gallium orthovanadate (Cmmm) was studied in LDA (VWN), where its electron effective mass equals 0.72 m0.

Within MGGAC, SnRhTiLi (F-43m) is found to have an electron effective mass of 0.97 m0.

Within LAK, gamma-lead tetragermanate (+2.4% uniaxial deformation along [100]) (remark: doubtful) is found to have an electron effective mass of 1.90 m0.

HfAg$_3$NaS$_4$ (P-43m) was studied in SOGGA11, where its electron effective mass equals 0.43 m0.

Ga2BPAs2 (Imm2) (+2% biaxial strain in the (001) plane) was studied in r2SCAN, where its electron effective mass equals 0.29 m0.

CdIn2SiO6 (R3) (+4.5% uniaxial strain along [0001]) was studied in r2SCAN, where its electron effective mass equals 0.22 m0.

tungsten(IV) selenide (P-6m2) was studied in r2SCAN+rVV10, where its electron effective mass equals 0.53 m0.

Within rev-vdW-DF2, N2O (Pnma) (+3.38% shear strain between [001] and [100]) (remark: doubtful: the differences between the cells may be largely numerical noise or rounding) is found to have an electron effective mass of 1.87 m0.

A-type Y2O3 (P-3m1) (-1.2% uniaxial strain along [1-100]) was studied in mBJ, where its electron effective mass equals 0.90 m0.

Within r2SCAN, Cd$_6$S$_2$SeTe$_3$ (Cm) (ε$_{biax}$ = -2% in the (001) plane) is found to have an electron effective mass of 0.10 m0.

TiHfSi$_2$C$_4$ (P3m1) was studied in r2SCAN-L, where its electron effective mass equals 0.66 m0.

Within LDA, Al$_3$ScS$_4$F$_4$ (P3m1) is found to have an electron effective mass of 0.98 m0.

Within PBEsol+D3(BJ), SnZn7S7Se (P3m1) (remark: doubtful: the gap is so narrow that the bands may be inverted) is found to have an electron effective mass of 0.85 m0.

Within mBEEF, Sn5SSe3Te (I4mm) (remark: doubtful: the gap is so narrow that the bands may be inverted) is found to have an electron effective mass of 0.19 m0.

Within HLE17, NbBiBa$_2$O$_6$ (R3) is found to have an electron effective mass of 3.33 m0.

C$_{16}$H$_4$Cl$_4$N$_4$ (P-1) was studied in r2SCAN+D3(BJ) (remark: doubtful), where its electron effective mass equals 4.15 m0.